First-principles data

Crystal; System; Functional; Remark; log10 of the reverse rate constant in s⁻¹ at 300 °C, per site at unit coverages
the reaction MoCl5* → MoCl4* + Cl* on Mo(110) precovered with 10.7 O per nm²; 1.12 nm² cell; harmonic transition-state theory on rev-vdW-DF2; "this method missed its lab check on clean surfaces' barriers; it may split as it lands; a ligand has nearly left the adsorbed molecule; the layer has a lower arrangement that the search missed; the layer rearranges into a higher form than its reference, and a lower one may exist; further bonds break past the saddle"; -7.1